Simulation summary

PBEsol+DMFT predicts that a 2D sheet of monoclinic VTi2Hf2Se10 in C2/m, monoclinic (thickness 1 layer) has a largest lasting moment of a d shell in the paramagnet of 1.277 μB, a largest instantaneous moment of a d shell of 2.071 μB and a mass enhancement of the quasiparticles of 1.861.
vdW-DF3-opt1 gives tetragonal AuAg2NTe4 in P-42_1m, tetragonal a volume of 26.7 Å³ per atom.
DFT-r2SCAN gives the (010) facet of monoclinic AuScBaS3 in P2_1/m, monoclinic (7.8 Å thick layer) an electron affinity of 3.17 eV.
DFT (LDA) gives L12 Ru3Nb in Pm-3m, cubic a density of states within about 0.4 eV of the Fermi level of 1.062 states/eV per atom.
r2SCAN+rVV10 predicts that N substituting for O (site 2 of 2) in ReO2F3 in P21/c (1 in 16) has a lattice constant a of 5.371 Å, a lattice constant b of 4.841 Å, a lattice constant c of 12.31 Å, a mean distance from the doped site to its nearest neighbour of 1.724 Å and a change in volume per atom of 0.508 %.
r2SCAN+SOC predicts that the (001) facet of cubic GaAuBa in P2_13, cubic (13.8 Å thick layer) has a work function of 2.76 eV.
DFT-HSE06 predicts that tetragonal ordered In0.5Ga0.5As in P-4m2, tetragonal has a volume of 25.6 Å³ per atom.
DFT-r2SCAN gives neutral V(Ca) in cubic NbCa6O8 in Fm-3m, cubic (30 atoms per supercell) a mean outward shift of the defect site's first shell of neighbours of 0.112 Å and a largest shift of a host atom of 0.150 Å.
PET-OMat-S (machine-learned potential) predicts that Nb(Sc) in tetragonal Mn2Sc2CSi2 in I4/mmm, tetragonal (substituted fraction x = 1/10) has a substitution energy of 0.51 eV.
DFT-r2SCAN predicts that Ba2CuO2F2 in I4/mmm has a volume of 16.0 Å³ per atom.
DFT-r2SCAN predicts that a neutral Y vacancy (site 1 of 2) in NaYO2 in C2/c (32-atom cell, from the pure elements) has a defect formation energy of 13.77 eV.
DFT-HSE06 gives the (100) facet of tetragonal Sn2Ag2Ba in I4/mmm, tetragonal (9.6 Å thick layer) a density of states within about 0.2 eV of the Fermi level of 0.357 states/eV per atom.
r2SCAN+SOC predicts that neutral Ga(i) in tetragonal GaZn2AuSr in I4mm, tetragonal (supercell size: 25 atoms, reference: pure elements) (remark: doubtful: it includes the strain energy of another functional's geometry) has a defect formation energy of 1.51 eV.
DFT-PBEsol gives orthorhombic Ru2Co3Mn in Amm2, orthorhombic a density of 10.75 g/cm³, a mean distance to the nearest neighbour of 2.457 Å, a lattice constant a of 3.992 Å, a lattice constant b of 2.547 Å, a lattice constant c of 13.18 Å and a mean distance from Ru to its 12 nearest neighbours of 2.521 Å.
DFT-HSE06 gives neutral Cu(Al) in cubic AlCuGe in F-43m, cubic (24 atoms per supercell) a density of states within about 0.4 eV of the Fermi level of 0.242 states/eV per atom.
DFT-PBEsol gives a neutral Zn interstitial in HgZn4S5 in I-4 (40-atom cell, from the pure elements) a defect formation energy of 2.49 eV.